When the band of the symmetric C-H stretch of CH3 bonded to Si (3 modes per cell) at the reacting site after the step Si-H* + SiMe3Cl → Si-SiMe3* + HCl on H-passivated Si(100)-2×1 surface made up of H–Si–Si–H dimers (A_cell = 1.2 nm²) is calculated with PBEsol (remark: not checked against measurements; the product may have lower forms), the integrated IR absorption intensity per cell, polarised along the surface normal is 6.5 km/mol.